DFT results

At the r2SCAN on HSE06 geometries level, the (Li_Ga + B_Ga) complex in wurtzite gallium nitride (space group #186) (charge -1, spin 1/2, about C1 symmetry, nucleus: Ga with 4 N at 1.93 to 2.00 Å, 4.38 Å from the atom with the most spin) (remark: the isotropic part lacks core polarization; in a test radical the isotropic part was over 25% off the all-electron value) shows a gallium-69 contact hyperfine constant of 28.1 MHz and a ⁶⁹Ga anisotropic hyperfine parameter b (A∥ = a + 2b) of 7.63 MHz.